Simulation summary

[r2SCAN+U+rVV10] NaSrFe2Cl8 (space group C2/m): Sr 4d contribution to N(E_F) in states per eV per Sr atom = 0.050, Fe 3d contribution to N(E_F) in states per eV per Fe atom = 4.12, Cl 3p contribution to N(E_F) in states per eV per Cl atom = 0.21
[r2SCAN+rVV10 shifted to the HSE06 gap] Ta2Se3S6 (space group P-1, triclinic): calculated offset of the absorption onset above the band gap = 0.24 eV, direct absorption onset at α = 10 μm⁻¹ = 1.67 eV, direct absorption coefficient at 589 nm = 29 per μm, maximum theoretical PV efficiency for a 0.5-micrometer-thick absorber (direct absorption only) = 26.0 %
[DFT-r2SCAN] KVF6 (space group R-3, rhombohedral): energy above the hull (EAH) = 0.0 meV atom⁻¹, E_coh = 4.44 eV/atom, theoretical density = 3.04 g/cm^3
[DFT-r2SCAN] Ag2CuF6 (space group P21/c): 46 component of the elastic stiffness tensor in Voigt notation = -11.2 GPa
[DFT-r2SCAN] NbIrB3 (space group Cmcm): nearest-neighbour B–B distance = 1.81 Å, minimum Ir–B interatomic distance = 2.18 Å, minimum Nb–B interatomic distance = 2.44 Å
[DFT-r2SCAN] Y3Au2Al7 (space group Cmmm, orthorhombic): cell volume per atom = 20.2 Å³ per atom
[DFT-r2SCAN] Al5O6(BO3) (space group Cmc21, orthorhombic): electron occupation of the 3p subshell per aluminum atom = 0.7, mean energy of the filled aluminum 3p states measured from the valence band edge = -3.45 eV, electron occupation of the 2p subshell per boron atom = 1.1, mean energy of the filled boron 2p states measured from the valence band edge = -4.63 eV, electron occupation of the 2p subshell per oxygen atom = 5.2, mean energy of the filled oxygen 2p states measured from the valence band edge = -2.55 eV
[DFT-r2SCAN] KNa5H6 (space group C2/m, monoclinic): mean Bader basin volume V_Bader of K = 21.1 Å3, mean Bader basin volume V_Bader of Na = 10.2 Å3, mean Bader basin volume V_Bader of H = 18.5 Å3
[r2SCAN+U] Sr2YCu2CrO8 (space group P4/mmm, tetragonal): enthalpy of formation = -2.33 eV/atom
[DFT-r2SCAN] Sr6PuO8 (space group Fm-3m, cubic): electron effective mass = 4.20 m_0
[DFT-r2SCAN] Sc6Pd5Al (space group Cmmm, orthorhombic): reflectivity at 450 nm = 30 %, reflectivity at 550 nm = 39 %, reflectivity at 633 nm = 51 %, reflectivity at 650 nm = 53 %
[DFT-r2SCAN] Y2ScSn2 (space group P4/mbm, tetragonal): shear modulus = 46.5 GPa, elastic modulus (E) = 114 GPa, lateral contraction ratio ν = 0.23, theoretical density = 5.68 g/cm^3, bulk modulus (K) = 71.1 GPa, universal elastic anisotropy index = 0.32
[r2SCAN+U] LiMnF4 (space group P21/c, monoclinic): Curie point T_c = 5.7 K, mean-field ordering temperature = 8.9 K, Weiss temperature = 8.9 K, bandwidth of spin-wave excitations = 2.1 meV, quadratic spin-wave dispersion coefficient = 2.3 meV Å², exchange stiffness = 0.06 pJ/m [lab value: Curie-Weiss temperature = -10 K (approximate value, sample not quite pure)]
[r2SCAN+rVV10] Y3CuTe2 (space group C2/m, monoclinic): average Bader charge of Y = 1.64 e, average Bader charge of Cu = -1.96 e, average Bader charge of Te = -1.48 e
[r2SCAN+rVV10] C16H15BrCl3NO2 (space group P-1, triclinic): enthalpy of formation = -0.16 eV/atom
[DFT-r2SCAN] Nb12IrIn3 (space group Pmmm, orthorhombic): unscreened Drude ħω_p = 2.70 eV, lowest bare plasma energy over all polarisations = 2.25 eV, lowest-energy plasmon = 19.47 eV, −Re(ε)/Im(ε) at a wavelength of 633 nm = 0.19, solar absorptivity of the opaque material = 35 %, luminous transmittance T_lum for a 10 nm thin film = 16 %
[DFT-r2SCAN] Sr2SiO3Cl2 (space group I4/m, tetragonal): K_0 = 63 GPa
[DFT-r2SCAN] CaTiVIr2 (space group I-4m2, tetragonal): ε_2^inter(0.5 eV) = 64, ε_2^inter(0.75 eV) = 43, ε_2^inter(1 eV) = 21, ε_2^inter(1.25 eV) = 18, ε_2^inter(1.5 eV) = 18, ε_2^inter(2 eV) = 16
[DFT-r2SCAN] SrCu4Ge2 (space group Cmmm, orthorhombic): reflectivity at 450 nm = 44 %, reflectivity at 550 nm = 53 %, reflectivity at 633 nm = 59 %, reflectivity at 650 nm = 59 %
[DFT-r2SCAN] Mg4In7Bi (space group C2/m): ε_2^inter(3 eV) = 7.0, ε_2^inter(5 eV) = 1.5
[DFT-r2SCAN] Ba2ZrO3 (space group Immm, orthorhombic): EFG tensor eigenvalue V_zz for Ba = 2.49 ×10²¹ V/m², η of the EFG at Ba = 0.91, Ba quadrupolar coupling magnitude = 14.2 MHz, highest nuclear quadrupole resonance frequency of barium = 8.03 MHz, EFG tensor eigenvalue V_zz for Zr = 20.4 ×10²¹ V/m², η of the EFG at Zr = 0.32
[DFT-r2SCAN] CaCuIn3 (space group I4mm, tetragonal): real part of the dielectric function at 633 nm = -5.3, ε_2 at 633 nm = 26
[r2SCAN shifted to the HSE06 gap] BaP2TeO8 (space group C2/m, monoclinic): principal refractive index at 589 nm (axis close to the bc-plane normal) = 1.84, real part of the refractive index for E ∥ b at 589 nm = 1.90, principal index of refraction at λ = 589 nm with vibration direction 10° from c = 1.94
[r2SCAN+U+rVV10] Co3TeO8 (space group R-3m, rhombohedral): reflectivity at 450 nm = 23 %, reflectivity at 550 nm = 18 %, reflectivity at 633 nm = 18 %, reflectivity at 650 nm = 17 %